{"formula": "Ag6GaBi", "sg": "Pmm2", "xc": "DFT (PBEsol)", "density of states N(E) averaged over approximately EF ± 0.2 eV [states/eV per atom]": 0.287}
{"formula": "MgInAlO4", "sg": "R3m", "case": "-1% uniaxial strain along [1-100]", "xc": "SevenNet-0 (machine-learned potential)", "lowest ω_opt(Γ) (< 0 if imaginary) [1/cm]": 110.8}
{"formula": "SrPbSn₂O₆", "sg": "I-42m, tetragonal", "xc": "PBE+D3", "formation enthalpy [eV atom⁻¹]": -1.74}
{"formula": "RuRhAl₂", "sg": "P4/mmm, tetragonal", "xc": "DFT (PBE)", "formation enthalpy [eV atom⁻¹]": -0.90}
{"formula": "Li₂ScTa", "sg": "Pmm2, orthorhombic", "case": "under uniaxial strain of +1.5% in the [100] direction, other dimensions fixed", "xc": "vdW-DF2", "remark": "doubtful: the average over energy may be far from the value at the Fermi level itself, and can even change the other way", "density of states N(E) averaged over approximately EF ± 0.2 eV [states/eV per atom]": 0.940}
{"formula": "AlZrCN", "sg": "P4/mmm, tetragonal", "case": "(001) in-plane biaxial strain of -0.75%", "xc": "DFT (PBE)", "mean atomic volume [Å^3/atom]": 11.2}
{"formula": "2H-SiC", "sg": "P63mc", "case": "-2% uniaxial strain along [1-100]", "lab value": "unstrained SiC (hexagonal, P63mc): static permittivity 10 (300 K)", "xc": "DFT (PBE)", "static dielectric constant ε0": 10.5}
{"formula": "Mg₃CTe", "sg": "Pm-3m, cubic", "case": "+1.6% biaxial strain parallel to (001), zero out-of-plane strain", "xc": "PBEsol+D3(BJ)", "total energy per atom referenced to zero strain [meV/atom]": 5.136, "average in-plane stress (tensile positive) [GPa]": 2.823}
{"formula": "FeTe", "sg": "Fm-3m, cubic", "xc": "MACE-MPA-0 (machine-learned potential)", "remark": "not the ground state; doubtful: it includes the strain energy of another functional's geometry", "energy per atom referenced to the P63/mmc structure [meV/atom]": 273.7}
{"formula": "Ba2HfO4", "sg": "I4/mmm", "case": "at 12 GPa", "xc": "MACE-MPA-0 (machine-learned potential)", "lowest ω_opt(Γ) (< 0 if imaginary) [1/cm]": 100.6}
{"formula": "HgBe3S2Se2", "sg": "Pmm2", "case": "-1% biaxial strain in the (010) plane", "xc": "r2SCAN+SOC", "calculated energy band gap [eV]": 1.82}
{"formula": "Pt4SiGe3", "sg": "Pm", "case": "+2% biaxial strain in the (100) plane", "xc": "DFT (PBEsol)", "density of states N(E) averaged over approximately EF ± 0.2 eV [states/eV per atom]": 0.284, "total energy per atom referenced to zero strain [meV/atom]": 8.124, "average in-plane stress (tensile positive) [GPa]": 3.997}
{"formula": "GeSi₁₅", "sg": "P3m1, trigonal", "case": "shear strain of +3.6% between the [0001] and [11-20] directions", "xc": "HSE06@PBE", "calculated lowest direct bandgap [eV]": 1.511}
{"formula": "WNbSi₂", "sg": "R-3m, rhombohedral", "xc": "DFT (r2SCAN)", "ρ [g/cm^3]": 8.499, "mean nearest-neighbor separation [Å]": 2.516, "a [Å]": 3.605, "cell length c [Å]": 17.33, "average distance from the W site to its 6 nearest neighbors [Å]": 2.497}
{"formula": "Sr2BiTaO6", "sg": "Pmm2", "xc": "hybrid DFT (HSE06)", "calculated lowest direct bandgap [eV]": 3.076}
{"formula": "La2RuMnO6", "sg": "Fm-3m", "xc": "DFT (LDA)", "formation enthalpy [eV atom⁻¹]": -2.63}